Calculated properties

TiSi4C5 in I-4, +2.4% biaxial strain in the (001) plane
functional: MS0
E(ε) − E(0): 13.18 meV atom⁻¹
average in-plane stress (tensile positive): 7.912 GPa